When an O vacancy decorated with 2 H atoms in the interfacial region of amorphous HfO2 on monolayer MoS2 (1.1 Å into the amorphous HfO2 from interface 1) is calculated with HSE06+D3(BJ) (remark: one site in one model; shallow levels aren't counted; the passivant doesn't stay bonded at the defect; the defect moves or rebonds away from this site), the stable charge across the gap of monolayer MoS2 is 4 e.